Mn at a Σ = 7 (321)[-111] symmetric tilt boundary in BCC Mo, solute on the Mo site 0.8 Å away from the interface plane, boundary area of 0.93 nm² per solute atom
functional: r²SCAN
remark: this method missed its lab check
energy change on moving the solute from a substitutional site in bulk Mo to the segregation site: -0.15 eV

Sb at the coincidence boundary between Mo (110) and TiN (001), one solute atom per 0.84 nm², with TiN strained -1.9% and -4.1% to fit a 12:10 surface-cell match at 26.2° rotation
functional: r²SCAN
remark: not checked against measurements; an idealized interface, with no sites tried inside the TiN
segregation energy at the preferred site with respect to the substitutional position in bulk Mo (negative = exothermic): -0.80 eV